First-principles data

According to r2SCAN on HSE06 geometries, the complex formed by a zinc-for-aluminum substitution and a hafnium-for-aluminum substitution in aluminum nitride (charge +1, spin 1/2, about Cs symmetry, nucleus: N with 4 Al at 1.89 to 1.90 Å, 2.92 Å from the atom with the most spin) has a quadrupole coupling eQVzz/h of ¹⁴N of 0.35 MHz and a net spin on the atom (in its Voronoi cell) of 0.053 electrons.